Simulation summary

Formula; Symmetry; Case; Functional; ⟨ε⊥⟩ [%]
Ba2TaSnO6; P4/mmm; -1.5% uniaxial strain along [110]; r²SCAN; 0.438
Sb4Se4BrCl3; P3m1; -2.4% uniaxial strain along [1-100]; r2SCAN+D3(BJ); 0.944
Mg2Cu3S4Te; R3m; +3% uniaxial strain along [0001]; r²SCAN; -0.813
4H-gallium(II) selenide; -; +1% uniaxial strain along [1-100]; r2SCAN+D3(BJ); -0.223
Ge5Si; P3m1; +0.8% uniaxial strain along [0001]; r²SCAN; -0.108
ordered NaMg0.5Hg0.5F3; R3; +0.5% uniaxial strain along [1-100]; r²SCAN; -0.195
ordered ZrS0.5Se0.5Te; P3m1; +0.8% uniaxial strain along [11-20]; r2SCAN+D3(BJ); -0.247
Al4AsS3; I4/mmm; +2.4% uniaxial strain along [001]; r²SCAN; -0.598
CdI2-type zirconium ditelluride; -; +3% uniaxial strain along [1-100]; r2SCAN+D3(BJ); -0.623
Ti4S5Te3; P3m1; -1.2% uniaxial strain along [11-20]; r2SCAN+D3(BJ); 0.295
Co2PdPt5; I4/mmm; -1.2% uniaxial strain along [001]; r²SCAN; 0.440
Cs2RbTlCl4; I4/mmm; +1% uniaxial strain along [001]; HSE; -0.149
ordered MgS0.5Se0.5; P-4m2; +1.2% uniaxial strain along [001]; r²SCAN; -0.481
ordered Al0.5In0.5O; I4mm; +1% uniaxial strain along [110]; r²SCAN; -0.159
Pd4Ni; I4/mmm; +1% uniaxial strain along [110]; GGA-PBEsol; -0.393
Cs2SeF2Cl4; I4/mmm; +2.25% uniaxial strain along [110]; r²SCAN; -0.546